Simulation summary

DFT-PBEsol predicts that AgCuAl2 [Cm] (+1.6% uniaxial strain along [001], other dimensions held) has a DOS near EF (about ±0.2 eV) of 0.336 states/eV per atom and an avg. Fermi velocity vF of 9.719 10⁵ m/s.